DFT results

LDA+U gives Mo_{Zn} in chalcopyrite ZnSnAs2 (1 in 8) a theoretical gap between filled and empty levels of 0.000 eV.